Simulation summary

[r2SCAN] hexagonal HfTiCr₂Ge₂ (#189): heat of formation = -0.46 eV per atom